Calculated properties

According to G0W0@ωB97X-D3(BJ)//ωB97X-D3(BJ), gaseous Rh(O)H (name: hydridooxorhodium) (remark: not checked against measurements) has a binding energy of occupied level 13 (counted from the highest, with levels of like energy grouped) of 27.6 eV and a binding energy of occupied level 14 (counted from the highest, with levels of like energy grouped) of 29.3 eV.